First-principles data

Formula & Symmetry & Method & Unit-cell parameter a [Å] & Unit-cell parameter b [Å] & Cell parameter along the c axis [Å] & Density [g/cc] & Average nearest-neighbor distance ⟨d$_{NN}$⟩ [Å] & Shortest As–X distance (X in the first shell) [Å] \\
\hline
GaAl3PAs3 & Amm2 & r²SCAN & 3.976 & 7.951 & 11.24 & 3.798 & 2.415 & 2.435 \\